When A15 V3Ge (-2.4% uniaxial strain along [110]) is calculated with PBEsol, the DOS within ~0.2 eV of E_F is 1.421 states/eV per atom, the energy difference ΔE with respect to the unstrained lattice is 1.644 meV atom⁻¹ and the stress along the uniaxial loading direction (positive for tension) is -3.145 GPa.
When Rb2CaZnF6 [Fm-3m] is calculated with r2SCAN, the volume per atom is 15.6 Å³/atom.